At the r2SCAN+rVV10 level, a neutral vacant O site (site 1 of 2) in Pb₂CoTeO₆ (C2/m) (30 atoms/cell) shows a total spin magnetic moment of the cell of 9 Bohr magnetons and a maximum local spin moment of 2.611 Bohr magnetons. At the r2SCAN+rVV10 level, a neutral vacant Ga site (site 4 of 5) in Ga₅Al₂Sb₇ (R3m) (42 atoms/cell) shows a maximum local spin moment of 0.135 Bohr magnetons. According to HSE06, a Cd substitutional on In (site 3 of 4) in ordered In₀.₈Al₀.₂P₀.₈As₀.₂ (Imm2) (1 out of 12) (remark: doubtful: it includes the strain energy of another functional's geometry) has a substitution energy of 1.43 eV. At the vdW-DF-C09 level, Co₂Ni₃Cu₂ (Cm) shows a calculated band gap E_g of 0.00 eV. At the r2SCAN level, MnSiGe (Fmm2) shows a D(E) averaged from about 0.4 eV below to about 0.4 eV above E_F of 0.265 states/eV per atom, a spin polarisation of the electronic states near the Fermi level of 53.44 %, a maximum local spin moment of 1.234 Bohr magnetons, a local orbital moment on the most magnetic species of 0.004 Bohr magnetons and an enthalpy of mixing ΔH_mix from the I4/mmm end members MnSi₂ and MnGe₂ of 78.76 meV atom⁻¹. According to PET-OMAD-S (machine-learned potential), the (010) surface of YScGe2 (Pmc21) (16.7 Å film) has a surface energy σ of 1.46 J/m^2. At the OFR2 level, a (10-10) film of ZrNiAuAl (about 11 Å thick) shows a calculated band gap E_g of 0.00 eV. At the HSE06 level, LaAuGa₂ (Cmcm) shows a formation energy from the elements of -0.75 eV atom⁻¹. At the LDA level, the (100) surface of CaMgSb (I4/mmm) (4.4 Å film) shows an electron affinity (EA) of 2.86 eV. At the r2SCAN level, a neutral vacant Co site in Mo₆CoPt (P4/mmm) (32 atoms/cell) shows an average displacement of first-nearest-neighbor atoms away from the defect site of 0.006 Å and a largest atomic shift in the host crystal of 0.030 Å. According to rMS-RPBEl, the (101) surface plane of RbSrCl₂Br (P4/mbm) (slab thickness = 9.4 Å) has an electron affinity (EA) of 1.57 eV. According to r2SCAN, Rb4KF5 (I4/m) has a calculated band gap E_g of 6.43 eV. According to HSE06, a Ta substitutional on Hf (site 2 of 2) in Hf₄ZnGeC₂ (P6̄m2) (1 out of 16) has a substitution energy of 0.22 eV. According to HSE06, a neutral Cl vacancy (site 1 of 2) in Fr2AsCl5 (I4mm) (32-atom cell, from the pure elements) (remark: doubtful: it includes the strain energy of another functional's geometry) has a formation enthalpy of 1.85 eV. At the PET-OMAD-S (machine-learned potential) level, La substituting for Ba in Ba4BiSe2 (I41/amd) (1 in 16) shows a substitution energy of 0.94 eV. According to MACE-MPA-0 (machine-learned potential), Re substituting for Ni in L10 NiFe (P4/mmm) (1 in 16) has a substitution energy of 0.61 eV.